Computed values

Fe6GaAl5 (Cmmm); r²SCAN; compression modulus: 140 GPa
ZnBa$_{2}$O$_{3}$ (C2/c, #15); HSE (remark: without LO-TO splitting); top zone-centre optical mode: 611 cm⁻¹